| compound | case | functional | remark | mean ICOHP for Cl-Ta pairs where the added Cl binds to 1 Ta [eV] | mean Cl-Ta bond order (ICOBI) for added Cl bonded to 1 Ta |
|---|---|---|---|---|---|
| rearranged OH-terminated amorphous Ta<sub>2</sub>O<sub>5</sub> after adsorption of 3.1 HCl/nm² | in-plane supercell area: 1.27 nm2 | r2SCAN+rVV10 | from a provisional projection; one patch of a glass that a learned potential made; the starting surface has a lower form | -4.66 | 0.76 |